DFT results

Cu3Ag6In2 (C2/m) by MACE-MPA-0 (machine-learned potential) -> frequency of the lowest Γ-point optical mode (negative values denote imaginary frequencies) 40.08 cm⁻¹
CeV2 (P6/mmm) by DFT-PBEsol -> frequency of the lowest Γ-point optical mode (negative values denote imaginary frequencies) -98.22 cm⁻¹
ZrFeC2 (P4/nmm) by DFT-PBEsol -> frequency of the lowest Γ-point optical mode (negative values denote imaginary frequencies) 118.5 cm⁻¹
Co2AgCu2 (R-3m) by EAM (force field) -> frequency of the lowest Γ-point optical mode (negative values denote imaginary frequencies) 57.57 cm⁻¹